According to PET-OMat-S (machine-learned potential), Ga4Al2P3Sb2As (space group R3) has a C44 of 30.09 GPa, a highest Gamma-point phonon wavenumber of the calculated cell of 369.6 1/cm, a VRH Poisson's ratio of 0.251, a H$_V$ (empirical estimate) of 5.472 GPa, a longitudinal acoustic velocity (polycrystalline average) of 5.052 km/s and a polycrystalline transverse sound velocity of 2.913 km/s.

At the MACE-MPA-0 (machine-learned potential) level, NiRu$_4$Y$_5$ (space group P4/mmm) shows a C44 of 38.98 GPa, a VRH Poisson's ratio of 0.277, a longitudinal acoustic velocity (polycrystalline average) of 4.624 km/s, a polycrystalline transverse sound velocity of 2.568 km/s and a Debye characteristic temperature from elastic data of 314.1 K.